First-principles data

Q: What does HSEsol give for TaNb2MoC4 (Cm) (strained +5.4% in shear between [100] and [010])?
A: The calculated E_gap is 0.00 eV.

Task: estimate the GGA-PBEsol result for ZrTaGeSn (P3m1).
Answer: calculated E_gap 0.00 eV